FeGe [C2/m]
functional: r2SCAN
density: 7.52 g/cm³
energy above competing phases: 79 meV/atom
cohesive energy: 4.24 eV/atom
states at Fermi level: 0.45 per eV per atom

inverse Heusler CoFe2Si [F-43m]
functional: r2SCAN
bulk modulus: 218 GPa

Ca3Sn [Pm-3m]
functional: r2SCAN
calculated band gap: 0.00 eV

Fe4MgSrO7 [Cc]
functional: r²SCAN+U
bulk modulus: 105 GPa